Simulation summary

bare Cu(100) surface, C atom (in C2H6N; bonded to 3 H and N; one of 2 alike) of reacted Sn(NMe2)4 (split into C6H18N3Sn (on Cu) and C2H6N (on Cu)), coverage 0.99 per nm² by RPBE ΔSCF on r2SCAN+rVV10 geometries (remark: not checked against measurements; other products may be lower) → vacuum-referenced C 1s binding-energy shift (using the adsorbate-free surface work function) relative to C bonded to 3 H and N in gaseous Sn(NMe2)4 -1.71 eV